the Σ51 (551)[1-10] symmetric tilt grain boundary in fcc Cu, pulled along its normal at 0 K with the lateral lattice held, 48-site bicrystal 2.5 Å across at its narrowest with boundaries 12 Å apart, 450 eV cutoff, strain counted from the clean bicrystal's length, tension positive; DFT-PBEsol (remark: not fully relaxed); normal stress under 24% tensile strain: 13.2 GPa; normal stress under 27% tensile strain: 13.5 GPa; normal stress under 30% tensile strain: 13.3 GPa